Calculations on the (010) surface plane of MgCdZnO3 in Cm, monoclinic (6.6 Å thin film) with HSE06@PBE yield a calculated bandgap energy of 3.0 eV.
With HSE06@PBE, we obtain for the (0001) surface plane of beta-trisilicon tetranitride (4.4 Å thin film) a calculated bandgap energy of 2.6 eV. In the lab, bulk Si3N4 (amorphous) shows a band gap of 5.0 eV (stoichiometric).
Calculations on cubic cadmium monosulfide in F-43m, cubic with HSE06@PBE yield a calculated bandgap energy of 1.9 eV. When it is measured, the band gap is 2.42 eV (sphalerite, 298 K).
Calculations on Be2SeS in P-4m2, tetragonal with r²SCAN0 yield a calculated bandgap energy of 4.4 eV.
Calculations on a free-standing 2D crystal of SnCuO2 in P4mm, tetragonal (4 layers thick) with PBE+U yield a calculated bandgap energy of 0.0 eV.
With HSE06, we obtain for the (010) surface plane of Cd3S2Se in Imm2, orthorhombic (12.6 Å thin film) a calculated bandgap energy of 2.2 eV.
With optB88-vdW, we obtain for the (11-20) surface of SnSiGe2 in P3m1 (8.2 Å film, hydrogen-capped) a calculated bandgap energy of 1.4 eV.
With r²SCAN, we obtain for ScAuGe in F-43m a calculated bandgap energy of 0.4 eV.